## Bi<sub>2</sub>WO<sub>6</sub> (Aea2, #41), (001)-plane biaxial strain: -4.5%, cell clamped out of plane
PET-OMat-S (machine-learned potential) results
strain-induced change in total energy: 41.86 meV/atom
average in-plane normal stress (+ tensile, − compressive): -11.47 GPa

## Sr2AuZn (P21/m), -0.75% biaxial strain in the (001) plane
PET-MAD-S 1.6 (machine-learned potential) results
strain-induced change in total energy: 0.565 meV/atom
average in-plane normal stress (+ tensile, − compressive): -0.399 GPa

## Sn<sub>3</sub>P<sub>4</sub> (P-43m, #215), under biaxial strain of +0.8% in the (111) plane
PET-OMAD-S+D3(BJ) (machine-learned potential) results
strain-induced change in total energy: 0.889 meV/atom
average in-plane normal stress (+ tensile, − compressive): 0.775 GPa

## Cu7Sn3 (C2/m), +3% uniaxial strain along [001], other dimensions held
PBEsol results
remark: doubtful: the k-mesh, or the interpolation on it, may be too coarse
strain-induced change in total energy: 5.337 meV/atom
uniaxial stress σ (positive in tension): 3.509 GPa